DFT results

rev-vdW-DF2 run on (101)-oriented alpha-cristobalite SiO2 with 4.9 Q3 Si-OH surface sites per nm², band of the antisymmetric Mo-Cl stretch of Cl bonded to Mo (one mode per cell) at the reacting site after the step O-MoCl4* + NH3 → O-MoCl3(NH2)* + HCl (earlier: MoCl5 binds at O-H and loses Cl as HCl), simulation cell of 1.6 nm² (remark: the product may have lower forms) finished: mean length of the stretching bonds = 2.280 Å
rev-vdW-DF2 run on clean Si(001)-2×1, band of the antisymmetric Si-C stretch of C bonded to four Si (mixed with the motion of the slab's own bonds; twist of SiH2 bonded to C and Si; one mode per cell) at the reacting site after the step Si2H6(g) → Si2H5* + H* (at the two atoms of one dimer (bare Si and bare C)), 2.4 nm² cell (remark: the product may have lower forms) finished: mean length of the stretching bonds = 1.956 Å
GGA-PBEsol run on β-Si3N4(0001) with surface densities of 6.0 nm⁻² for NH2 and 6.0 nm⁻² for NH, band of the N-H stretch of weakly hydrogen-bonded NH bonded to two Si (3 modes per cell) at the reacting site before the step N-H* + Hf(OMe)4 → N-Hf(OMe)3* + MeOH, simulation cell of 1.5 nm² finished: mean length of the stretching bonds = 1.040 Å
r2SCAN+rVV10 run on 4H-SiC(0001) surface with each topmost Si atom terminated by one H, band of the antisymmetric C-H stretch of CH3 bonded to Si (6 modes per cell) at the reacting site after the step Si-H* + SiMe3(NMe2) → Si-SiMe3* + HNMe2, simulation cell of 1.0 nm² (remark: the product may have lower forms) finished: mean length of the stretching bonds = 1.092 Å, Cartesian force constant between the bond's two atoms (along the bond) = 30.6 eV/Å²
rev-vdW-DF2 run on NH2/H-terminated AlN(10-10) (one NH2 on each surface Al, one H on each surface N), band of the antisymmetric C-H stretch of CH3 bonded to C (6 modes per cell) at the reacting site after the step N-H* + Hf(NEtMe)4 → N-Hf(NEtMe)3* + HNEtMe, simulation cell of 0.9 nm² (remark: the product may have lower forms) finished: mean length of the stretching bonds = 1.102 Å
GGA-PBEsol run on bare Ru(0001), band of the antisymmetric Si-C stretch of CH3 bonded to Ru and Si (one mode per cell) at the reacting site before the step Cl* + SiMe3* → SiMe3Cl (earlier: SiMe3Cl dissociates at its bond to Cl), 1.0 nm² cell finished: mean length of the stretching bonds = 1.926 Å
GGA-PBEsol run on hydrogen-terminated germanium (100)-(2×1) with one hydrogen atom at each end of every dimer, band of the Ge-H stretch of GeH bonded to three Ge (one mode per cell) at the reacting site before the step Ge-H* + SiMe3(NMe2) → Ge-NMe2* + SiHMe3, simulation cell of 1.3 nm² finished: mean length of the stretching bonds = 1.549 Å
rev-vdW-DF2 run on H-covered In0.5Ga0.5P(001)-2×2, band of the antisymmetric P-H stretch of PH2 bonded to P (one mode per cell) at the reacting site after the step PH3(g) + H* → PH2* + H2(g) (at a surface P atom; with one H on each dimer), simulation cell of 1.3 nm² (remark: the product may have lower forms) finished: mean length of the stretching bonds = 1.434 Å